According to r2SCAN, Ca5 Ga1 Zn4 [P4/mmm, No. 123] has a PDOS(EF) of calcium 3d orbitals per eV per atom of Ca of 0.54, a PDOS(EF) of zinc 3d orbitals per eV per atom of Zn of 0.005, a PDOS(EF) of gallium 4s orbitals per eV per atom of Ga of 0.037 and a PDOS(EF) of gallium 4p orbitals per eV per atom of Ga of 0.56. According to r2SCAN+rVV10, Ta2NbTe6 [C2/m] has a PDOS(EF) of tantalum 5d orbitals per eV per atom of Ta of 0.51, a PDOS(EF) of niobium 4d orbitals per eV per atom of Nb of 0.91, a PDOS(EF) of tellurium 5s orbitals per eV per atom of Te of 0.010 and a PDOS(EF) of tellurium 5p orbitals per eV per atom of Te of 0.19.